DFT results

Q: What does r2SCAN meta-GGA give for Sc4SbTeSe2 (P2/m)?
A: The Vzz(Sb) is -0.60 ×10²¹ V/m², the asymmetry parameter of the electric field gradient at Sb is 0.23, the magnitude of CQ(Sb) is 7.83 MHz, the highest-frequency Sb NQR line is 2.32 MHz, the Vzz(Te) is 3.93 ×10²¹ V/m² and the asymmetry parameter of the electric field gradient at Te is 0.26.